Calculated properties

Formula, Case, Method, Remark, Result
gaseous ScOCl, name: chlorooxoscandium, binary-encounter-Bethe (BEB) theory on G0W0 levels//ωB97X-D3(BJ), not checked against measurements, total electron-impact ionization cross section at 12 eV 0.468 Å²; total electron-impact ionization cross section at 15 eV 2.06 Å²; total electron-impact ionization cross section at 20 eV 4.21 Å²; total electron-impact ionization cross section at 30 eV 6.84 Å²; total electron-impact ionization cross section at 50 eV 8.94 Å²; total electron-impact ionization cross section at 70 eV 9.43 Å²
gaseous BMe2(OMe), name: methoxydimethylborane, binary-encounter-Bethe (BEB) theory on G0W0 levels//ωB97X-D3(BJ), not checked against measurements, total electron-impact ionization cross section at 12 eV 0.143 Å²; total electron-impact ionization cross section at 15 eV 1.16 Å²; total electron-impact ionization cross section at 20 eV 4.06 Å²; total electron-impact ionization cross section at 30 eV 8.43 Å²; total electron-impact ionization cross section at 50 eV 12.1 Å²; total electron-impact ionization cross section at 70 eV 12.9 Å²
gaseous SeOCl2, name: dichlorooxoselenium, binary-encounter-Bethe (BEB) theory on G0W0 levels//ωB97X-D3(BJ), not checked against measurements, total electron-impact ionization cross section at 12 eV 0.0814 Å²; total electron-impact ionization cross section at 15 eV 1.36 Å²; total electron-impact ionization cross section at 20 eV 4.07 Å²; total electron-impact ionization cross section at 30 eV 7.84 Å²; total electron-impact ionization cross section at 50 eV 11.0 Å²; total electron-impact ionization cross section at 70 eV 11.7 Å²
gaseous (SiMeCl2)2, "name: 1,1,2,2-tetrachloro-1,2-dimethyldisilane", binary-encounter-Bethe (BEB) theory on G0W0 levels//ωB97X-D3(BJ), not checked against measurements, total electron-impact ionization cross section at 12 eV 0.331 Å²; total electron-impact ionization cross section at 15 eV 3.17 Å²; total electron-impact ionization cross section at 20 eV 9.62 Å²; total electron-impact ionization cross section at 30 eV 18.3 Å²; total electron-impact ionization cross section at 50 eV 24.8 Å²; total electron-impact ionization cross section at 70 eV 25.7 Å²
gaseous TeO2Cl2, name: dichlorodioxotellurium, binary-encounter-Bethe (BEB) theory on Hartree-Fock orbitals with an ωB97M-V threshold, not checked against measurements, total electron-impact ionization cross section at 12 eV 0.0169 Å²; total electron-impact ionization cross section at 15 eV 0.470 Å²; total electron-impact ionization cross section at 20 eV 2.84 Å²
gaseous MoO2(NEt2), name: (diethylamido)dioxomolybdenum, binary-encounter-Bethe (BEB) theory on Hartree-Fock orbitals with an ωB97M-V threshold, not checked against measurements, total electron-impact ionization cross section at 12 eV 0.492 Å²
gaseous RuMeF3, name: trifluoro(methyl)ruthenium, binary-encounter-Bethe (BEB) theory on G0W0 levels//ωB97X-D3(BJ), not checked against measurements; a ground state's spin is unsure, total electron-impact ionization cross section at 12 eV 0.122 Å²; total electron-impact ionization cross section at 15 eV 0.684 Å²; total electron-impact ionization cross section at 20 eV 2.92 Å²; total electron-impact ionization cross section at 30 eV 6.57 Å²; total electron-impact ionization cross section at 50 eV 10.1 Å²; total electron-impact ionization cross section at 70 eV 11.4 Å²
gaseous BF(OH2), name: aquafluoroboron, binary-encounter-Bethe (BEB) theory on G0W0 levels//ωB97X-D3(BJ), not checked against measurements, total electron-impact ionization cross section at 12 eV 0.159 Å²; total electron-impact ionization cross section at 15 eV 0.612 Å²; total electron-impact ionization cross section at 20 eV 1.55 Å²; total electron-impact ionization cross section at 30 eV 3.25 Å²; total electron-impact ionization cross section at 50 eV 4.86 Å²; total electron-impact ionization cross section at 70 eV 5.39 Å²